Computed values

Task: estimate the rev-vdW-DF2 result for solid Cu(C7H10)(C5F7O2) (C7H10 has SMILES C=C(C)C#CCC, C5F7O2 has SMILES O=C(C(F)=C([O-])C(F)(F)F)C(F)(F)F) (P21/c molecular crystal with 4 formula units in the primitive unit cell).
Answer: calculated density 1.808 g/cc and lattice repeat distance along the unique axis 20.325 angstrom

Q: What does r2SCAN+rVV10 give for germanium-doped wurtzite Al<sub>0.67</sub>Sc<sub>0.33</sub>N (6.25% of the cation sites) with 2.08% compensating cation vacancies (fully relaxed Al<sub>28</sub>Sc<sub>16</sub>Ge<sub>3</sub>N<sub>48</sub> supercell, one special quasi-random structure)?
A: The calculated density is 3.537 g/cc, the effective polar phonon frequency normal to the c axis is 599 cm^-1 and the effective polar phonon frequency (∥ c) is 475 cm^-1.

Q: What does PBEsol give for site-exchange disorder in hexagonal tantalum disilicide (TaSi<sub>2</sub>) (P6<sub>2</sub>22, #180) (long-range atomic order 0.50, ordered limit 1, random limit 0) (remark: the lattice partly rebuilt itself on relaxing; a cell changed shape, which a film might not allow)?
A: The theoretical density is 8.70 g/cc and the volume change relative to the perfect crystal with the same number of lattice sites (uncertainty at least 0.5 percentage points) is 5.3 %.

Task: estimate the r2SCAN+rVV10 result for Zr-doped t-HfO<sub>2</sub> (P42/nmc) at 75% of cation sites, with dopants filling successive neighbouring cation planes perpendicular to the polar-phase c axis (fully relaxed Zr<sub>24</sub>Hf<sub>8</sub>O<sub>64</sub> supercell).
Answer: calculated density 7.206 g/cc and effective polar-mode frequency 193 cm^-1